1. IrFe₇ (I4/mmm, No. 139), neutral iron vacancy defect (site 2 of 3), 32-atom cell, Ir-rich: r2SCAN formation energy 2.10 eV
2. ZnIn2 (Fm-3m), neutral O interstitial, 24-atom cell, Zn-rich: SevenNet-l3i5 (machine-learned potential) (remark: doubtful) formation energy -1.45 eV